First-principles data

When tetragonal Al8Nb (I4/mmm, No. 139) is calculated with MS2, the volume per atom is 16.3 Å³/atom.
When monoclinic Zn2Hg2S3Te (Cm, No. 8) is calculated with vdW-DF-C09, the volume per atom is 24.8 Å³/atom.
We ran PET-MAD-S 1.6 (machine-learned potential) on trigonal CuTiB (P-3m1, No. 164) (+3% biaxial strain in the (0001) plane) and found that its volume per atom is 12.0 Å³/atom.
We ran r2SCAN+rVV10 on trirutile-type Bi2MgO6 (+2% biaxial strain in the (001) plane) and found that its volume per atom is 13.0 Å³/atom.
When tetragonal Ga2Fe5Mn (I4/mmm, No. 139) is calculated with PBEsol, the volume per atom is 11.5 Å³/atom.
When hexagonal AuSrAs (P-6m2, No. 187) (-2.4% biaxial strain in the (0001) plane) is calculated with TM, the volume per atom is 23.6 Å³/atom.
We ran HSE06 on trigonal Co8W2NbTa (P3m1, No. 156) (-1.5% uniaxial strain along [1-100]) and found that its volume per atom is 11.9 Å³/atom.
When cubic GaCo3C (Pm-3m, No. 221) is calculated with MACE-MPA-0 (machine-learned potential), the volume per atom is 10.4 Å³/atom.
We ran r2SCAN+D3(BJ) on C3H3BrN2O3 (P21/m) (-0.5% biaxial strain in the (100) plane) and found that its volume per atom is 11.7 Å³/atom.
We ran Stillinger-Weber (force field) on tetragonal ordered Cd0.8Zn0.2Se (I-4, No. 82) and found that its volume per atom is 26.6 Å³/atom.
We ran r2SCAN+D3(BJ) on rhombohedral ZrTeHI (R3m, No. 160) and found that its volume per atom is 22.9 Å³/atom.
When tetragonal PtIr3 (I4/mmm, No. 139) is calculated with PBEsol, the volume per atom is 14.3 Å³/atom.
We ran r2SCAN on In3Te2 (R-3m) and found that its volume per atom is 31.0 Å³/atom.
When cubic Rh6Sc2B (Fm-3m, No. 225) is calculated with r2SCAN, the volume per atom is 14.1 Å³/atom.
We ran HSE06+D3 on C2H6Zn (P21/c) (remark: doubtful: two programs disagree under rVV10) and found that its volume per atom is 10.0 Å³/atom.
We ran HSEsol on rhombohedral Al3In5P4Sb4 (R3m, No. 160) and found that its volume per atom is 27.3 Å³/atom.
We ran HSE06 on tetragonal Cu4Si (I4/m, No. 87) (+0.5% uniaxial strain along [110]) and found that its volume per atom is 12.0 Å³/atom.
When orthorhombic ZrHf2N (Cmmm, No. 65) is calculated with LDA, the volume per atom is 16.7 Å³/atom.
When tetragonal Ga5RuU (P4/mmm, No. 123) is calculated with PBEsol, the volume per atom is 17.5 Å³/atom.
We ran HSE06 on Pb2AlTaO6 (Fm-3m) and found that its volume per atom is 12.0 Å³/atom.
We ran r2SCAN+SOC on tetragonal Sn4AgPd (P4/mmm, No. 123) and found that its volume per atom is 24.0 Å³/atom.
We ran r2SCAN on BeZn2Te2Se (Cm) and found that its volume per atom is 24.7 Å³/atom.
We ran r2SCAN+D3(BJ) on monoclinic MoWTaS6 (Cm, No. 8) (-2% biaxial strain in the (001) plane) and found that its volume per atom is 17.6 Å³/atom.
We ran PBEsol on monoclinic GaCo3Fe2 (C2/m, No. 12) and found that its volume per atom is 11.1 Å³/atom.